Cu1 Pt2 Sn4 (R-3m)
functional: r²SCAN+rVV10
E_f: -0.17 eV atom⁻¹

LaCu3Cr4O12 (Im-3)
functional: r²SCANh
E_f: -2.02 eV atom⁻¹

Al2 Te4 Zn1 (I-42m)
functional: r²SCAN+rVV10
E_f: -0.54 eV atom⁻¹

Al2 Ca1 S2 Se2 (Fddd)
functional: HSE06 hybrid DFT
E_f: -1.47 eV atom⁻¹